{"formula": "LiInO2 (lithium indium oxide)", "sg": "P3m1", "xc": "DFT-PBEsol", "lowest optical phonon at the zone centre (negative if imaginary) [cm⁻¹]": 200.7, "mean electronic relative permittivity": 3.860, "mean lattice thermal conductivity at 300 K [W/(m K)]": 7.744, "lattice thermal conductivity across the c axis at 300 K [W/(m K)]": 8.174, "lattice thermal conductivity along the c axis at 300 K [W/(m K)]": 6.883, "mean lattice thermal conductivity at 300 K with a single isotope of each element [W/(m K)]": 7.765}
{"formula": "intermetallic Pt2PdAl", "sg": "P4/mbm", "xc": "mBEEF", "calculated band gap [eV]": 0.0}
{"formula": "intermetallic RhPtCuAl", "sg": "Pmmm", "xc": "LDA (VWN)", "density of states within about 0.2 eV of the Fermi level [states/eV per atom]": 0.408, "mean Fermi velocity [10⁵ m/s]": 3.689}
{"formula": "zinc-blende CdTe", "case": "+1.6% strain along the [110] axis, no transverse cell relaxation", "xc": "MACE-MPA-0 (machine-learned potential)", "lowest optical phonon at the zone centre (negative if imaginary) [cm⁻¹]": 119.6}
{"formula": "Mo3Rh2Cu3", "sg": "Amm2", "xc": "DFT-HSE06", "remark": "doubtful: it includes the strain energy of another functional's geometry", "energy of formation [eV/atom]": 0.2}
{"formula": "MnMo3Co4", "sg": "I4/mmm", "xc": "DFT-PBEsol", "energy of mixing from MoCo and MnCo in the P4/mmm structure [meV/atom]": 18.06, "Poisson's ratio (Hill average)": 0.281, "longitudinal speed of sound in a polycrystal [km/s]": 6.710, "transverse speed of sound in a polycrystal [km/s]": 3.701, "elastic Debye temperature [K]": 536.7}
{"formula": "BaMgIn2Ge (barium magnesium indium germanide)", "sg": "Imm2", "xc": "DFT-HSE06", "density of states within about 0.2 eV of the Fermi level [states/eV per atom]": 0.245}
{"formula": "NaCl-type HfC", "measured": "formation enthalpy = -208 kJ/mol (NaCl-type)", "xc": "RPA@r2SCAN", "energy of formation [eV/atom]": -1.0}
{"formula": "CdSiCl6", "sg": "R-3", "xc": "DFT-PBEsol", "mean electron mass [m_e]": 0.45}
{"formula": "ordered Sc0.25In0.375Ga0.375N", "sg": "P3m1", "xc": "DFT-PBEsol", "elastic Debye temperature [K]": 454.3}
{"formula": "intermetallic RuCuAl4", "sg": "P3m1", "xc": "DFT-r2SCAN", "density [g/cm³]": 5.159, "mean distance to the nearest neighbour [Å]": 2.619, "lattice constant a [Å]": 2.778, "lattice constant c [Å]": 13.12, "mean distance from the Ru site to its 12 nearest neighbours [Å]": 2.685}
{"formula": "TaNi3", "sg": "Pm-3m", "xc": "OFR2", "energy of formation [eV/atom]": -0.2}
{"formula": "Al4InP3Se3", "sg": "Pmm2", "case": "on the lattice of Al4GaP3Se3", "xc": "DFT-r2SCAN", "remark": "without LO-TO splitting", "top optical phonon [cm-1]": 479}
{"formula": "Tl2ZrF6 (thallium zirconium fluoride)", "sg": "P-3m1", "xc": "DFT-PBEsol", "volume [Å³/atom]": 17}
{"formula": "NbV2Au3", "sg": "P4/mmm", "case": "on the lattice of NbV2Rh3", "xc": "SCAN", "density of states within about 0.2 eV of the Fermi level [states/eV per atom]": 0.783}
{"formula": "HfSnS2Se2", "sg": "P3m1", "xc": "r2SCAN+rVV10", "energy of formation [eV/atom]": -1.1}
{"formula": "Ga3Al2AsN2P2", "sg": "Cm", "xc": "DFT-HSE06", "calculated smallest direct gap [eV]": 0.281}
{"formula": "LuCoH6 (lutetium cobalt hydride)", "sg": "R-3m", "xc": "DFT-r2SCAN", "static permittivity": 40}
{"formula": "BaMg2O3", "sg": "Immm", "xc": "G0W0+BSE", "refractive index at 589 nm with excitons": 1.979}
{"formula": "Cu2ZnY2Se5", "sg": "Cm", "xc": "r2SCANh", "remark": "doubtful: it relaxed to a cell whose proportions differ from the given one's by over 8%", "calculated band gap [eV]": 1.8}
{"formula": "intermetallic TaMo5", "sg": "Cmmm", "case": "pressure: 5 GPa", "xc": "DFT-r2SCAN", "lowest optical phonon at the zone centre (negative if imaginary) [cm⁻¹]": 165.7}
{"formula": "NbRu2Cu", "sg": "P4/mmm", "xc": "DFT-PBEsol", "volume [Å³/atom]": 14}
{"formula": "intermetallic TiRh4", "sg": "I4/m", "xc": "DFT-r2SCAN", "density of states within about 0.2 eV of the Fermi level [states/eV per atom]": 0.703, "Drude plasma energy (mean over directions) [eV]": 3.854, "Drude plasma energy (in the basal plane) [eV]": 3.885, "Drude plasma energy (along c) [eV]": 3.791, "resistivity times mean free path, ρλ (mean over directions) [10⁻¹⁶ Ω m²]": 12.85, "resistivity times mean free path, ρλ (in the basal plane) [10⁻¹⁶ Ω m²]": 12.61}
{"formula": "Sr4Te3 (strontium telluride)", "sg": "R-3m", "case": "-1% strain applied along the [11-20] axis", "xc": "DFT-PBEsol", "lowest optical phonon at the zone centre (negative if imaginary) [cm⁻¹]": 38.23}